| formula | case | functional | remark | average angle between the molecular tails and the surface normal [deg] |
|---|---|---|---|---|
| clean alpha-Al2O3 (1-102) | ordered monolayer of the alcohol C10H5F17O (R-OH → RO* + H*, R = 1H,1H,2H,2H-perfluorodecyl, H* on a surface anion), packing density 3.08 molecules/nm², 3 per supercell | rev-vdW-DF2 | this kind of calculation missed its lab check; such tilts were far too large | 43 |
| bare Ag(111) surface | ordered monolayer of the amine C18H39N (R-NH2 → RNH2*, R = octadecyl), packing density 3.97 molecules/nm², 2 per supercell | rev-vdW-DF2 | this kind of calculation missed its lab check; such tilts were far too large; not every molecule is bonded to the surface | 48.5 |
| adsorbate-free hexagonal-phase La2O3(0001) | ordered monolayer of the alcohol C4H10O (R-OH → RO* + H*, R = butyl, H* on a surface anion), packing density 2.99 molecules/nm², 2 per supercell | rev-vdW-DF2 | this kind of calculation missed its lab check; such tilts were far too large; includes a rearrangement of the surface | 67.5 |
| bare (110) surface of NiAl | ordered monolayer of the phosphonic acid C6H7O3P (R-PO(OH)2 → RPO3* + H2, R = phenyl), packing density 3.46 molecules/nm², 2 per supercell | rev-vdW-DF2 | this kind of calculation missed its lab check; such tilts were far too large; the molecules pull a cation off the surface, and may etch it | 26.5 |
| bare MgO(100) | ordered monolayer of the amine C4H11N (R-NH2 → RNH2*, R = butyl), 3.25 molecules per nm², 2 per cell | rev-vdW-DF2 | this kind of calculation missed its lab check; such tilts were far too large | 75.5 |
| OH/NH-terminated β-Si3N4(0001) (6.0 and 6.0 nm⁻², respectively) | ordered monolayer of the silanetriol C11H27NO3Si (O-H* + R-Si(OH)3 → O-Si(OH)2R* + H2O, R = 11-aminoundecyl), packing density 4 molecules/nm², 2 per supercell | rev-vdW-DF2 | this kind of calculation missed its lab check; such tilts were far too large; the silanes aren't cross-linked | 43.5 |
| bare Pt(111) | ordered monolayer of the alkyne C14H26 (R-C≡CH → RCC* + ½ H2, R = dodecyl), 4.28 molecules per nm², 2 per cell | rev-vdW-DF2 | this kind of calculation missed its lab check; such tilts were far too large | 40.5 |